{"formula": "wurtzite CoO(0001) with 5.7 bridging OH per nm² (a model of native cobalt oxide)", "case": "reaction HfCl4 → HfCl3* + Cl* at a full inhibitor layer of butylphosphonic acid (bound by BuPO3H2 → PC4H10O3* + H*; 2.8 per nm²), less one molecule per cell,, 1.40 nm² supercell", "xc": "r2SCAN+rVV10", "remark": "not checked against measurements; in the adsorbed product the ligand only bridges to the surface", "reaction energy to the adsorbed products, relative to the separated reactants [eV]": -2.66}
{"formula": "W (110), bare", "case": "reaction LaCp3 → C15H14La* + H* (by C-H scission; LaCp3 = tris(cyclopentadienyl)lanthanum) at a full inhibitor layer of butanethiol (bound by BuSH → C4H9S* + ½ H2; 6.1 per nm²), 10 Pa gas pressure, 1.48 nm² cell", "xc": "transition-state theory on optB88-vdW//r2SCAN+rVV10", "remark": "not checked against measurements; from a constrained structure, not a true saddle; the inhibitors move aside, over an unknown barrier; with estimated vibrations", "Arrhenius activation energy at 250 °C, relative to the adsorbed state [eV]": 7.49, "log10 of the rate constant from the adsorbed state in s⁻¹ at 250 °C": -61.1, "log10 of the reactive sticking coefficient at 250 °C": -71.9}